compound & space group & theory & theoretical minimum direct energy gap [eV] & mass per unit volume [g/cm3] & energy above the lowest-energy combination of other phases [meV/atom] \\
\hline
orthorhombic gallium oxide chloride & Pca2$_1$, No. 29 & HSE06+D3 & 4.37 & 3.42 & -2 \\